Task: estimate the r²SCAN+rVV10 result for the (10-13) surface of HgXe35 [P-6m2].
Answer: surface formation energy 0.07 J m-2

Q: What does r2SCAN meta-GGA give for V_{Se} (q = 0) in MoSe4Ti4 [I4/m] (under selenium-rich conditions)?
A: The E_f is 3.93 eV.

Task: estimate the HSE06 hybrid DFT result for SScSe [P-1].
Answer: computed minimum direct band gap 1.99 eV

Task: estimate the r2SCAN meta-GGA result for Ni2Te2Ti [Pnma].
Answer: ρ 6.92 g/cm^3, energy above the convex hull of competing phases 55 meV atom⁻¹, energy of cohesion 4.19 eV per atom and DOS at EF 0.71 per eV per atom

Q: What does r2SCAN meta-GGA give for the (10-11) surface of Rh3S8 [R-3] (remark: on the first side of (10−11), C next to Rh, H to S)?
A: The dissociative chemisorption energy of CH4 with fragments on neighbouring sites at the r²SCAN level is 0.20 eV.

Task: estimate the r²SCAN+rVV10 result for AgClSb2Te3 [P21/m].
Answer: ΔEf -0.28 eV per atom

Task: estimate the r2SCAN meta-GGA result for Co27LuMn26 [Pm-3m].
Answer: incompressibility 183 GPa

Task: estimate the r2SCAN meta-GGA result for the (10-12) facet of GeN2Sc3 [P63/mmc].
Answer: surface formation energy 1.75 J m-2

Q: What does G₀W₀@r²SCAN (with r²SCAN's spin-orbit coupling added) give for Li2SnTe4Zn [I-4]?
A: The computed smallest direct gap from G0W0 with spin-orbit coupling is 2.13 eV and the computed energy of the minimum direct gap above Eg in G₀W₀ with SO coupling is 0.16 eV.

Q: What does r²SCAN+rVV10 give for NiTiF8 [C2]?
A: The ΔEf is -2.63 eV per atom.

Q: What does HSE06 hybrid DFT give for Cl2Ga2HgS9Zn6 [Imm2]?
A: The computed band-gap energy is 2.66 eV.

Q: What does r2SCAN meta-GGA give for the (211) surface of Zn2SiSe4 [I-42m]?
A: The surface formation energy is 0.44 J m-2.

Q: What does r²SCAN+rVV10 give for O7ReVZn [P-3]?
A: The ρ is 5.56 g/cm^3 and the energy of cohesion is 5.46 eV per atom.

Q: What does r2SCAN meta-GGA give for CaEr3Ir7Si7 [P4/nmm]?
A: The ρ is 11.47 g/cm^3 and the DOS at EF is 0.34 per eV per atom.

Q: What does r2SCAN meta-GGA give for N4Ta2Zr [Cmcm]?
A: The ΔEf is -1.45 eV per atom.

Q: What does the study of adsorption in HSE06+D4 (starting from r²SCAN's structures) give for the (001) surface of Ir6Pt2B8IBr2 [P-1]?
A: The hydrogen adsorption energy E_ads at the HSE06-D4 level is -0.41 eV.

Task: estimate the r²SCAN+U result for Cr3O12Tl2 [P21/c].
Answer: ΔEf -1.37 eV per atom

Q: What does DFT (PBEsol) give for C2Hg2Ta3 [R-3m]?
A: The mean atomic volume is 14.8 Å³/atom.

Task: estimate the r2SCAN meta-GGA result for Hf9Zr12N22 [R-3m].
Answer: ρ 9.50 g/cm^3, energy above the convex hull of competing phases 44 meV atom⁻¹, energy of cohesion 7.27 eV per atom and DOS at EF 0.14 per eV per atom

Task: estimate the r2SCAN meta-GGA result for Ti9Ga4B12 [P-6m2].
Answer: ρ 5.10 g/cm^3, energy above the convex hull of competing phases 37 meV atom⁻¹, energy of cohesion 6.02 eV per atom and DOS at EF 0.30 per eV per atom

Q: What does DFT (PBEsol) give for tetragonal Dy2Ge2O7?
A: The G is 58 GPa and the E is 155 GPa.

Task: estimate the r²SCAN+rVV10 result for CaO5Si2 [P21/c].
Answer: ρ 3.04 g/cm^3, energy above the convex hull of competing phases 34 meV atom⁻¹ and energy of cohesion 6.45 eV per atom

Task: estimate the r2SCAN meta-GGA result for C2Nb2Ti [R-3m].
Answer: incompressibility 236 GPa

Q: What does derived from HSE06, and from the study of self-trapping (r²SCAN, with the carrier's self-interaction removed), with any spin-orbit correction give for KLiCuPO4 [P32]?
A: The computed energy gap, corrected for any spin-orbit coupling, minus the depth of the self-trapped hole (STH) state measured from the VBM is 1.78 eV.

Q: What does HSE06 hybrid DFT give for Na4P2Se6 [P-1]?
A: The computed band-gap energy is 2.74 eV.

Q: What does r2SCAN meta-GGA give for the (112) facet of Al2GaMn [I4/mmm]?
A: The surface formation energy is 0.88 J m-2.

Q: What does r2SCAN meta-GGA give for the (0001) facet of C16Nb3O2Zr14 [P-3m1]?
A: The workfunction is 5.28 eV.

Q: What does r2SCAN meta-GGA give for F24Rb14Si4Te3 [R3]?
A: The net magnetization is 0.00 μB per atom.

Q: What does r2SCAN meta-GGA give for C2Li2 [Immm]?
A: The ρ is 1.35 g/cm^3, the energy above the convex hull of competing phases is 11 meV atom⁻¹ and the energy of cohesion is 4.67 eV per atom.
As measured, it has a density of 1.3 g/cm³ (orthorhombic).

Task: estimate the r2SCAN meta-GGA result for MnO7Ti3 [P-1].
Answer: mean atomic volume 10.7 Å³/atom

Q: What does r2SCAN meta-GGA give for C40Si39Ti [Pm]?
A: The ΔEf is -0.29 eV per atom.

Q: What does r2SCAN meta-GGA give for NiAs-type MoN?
A: The ΔEf is -0.22 eV per atom.
Measurements on MoN (phase not stated) find a formation enthalpy of -70 kJ/mol.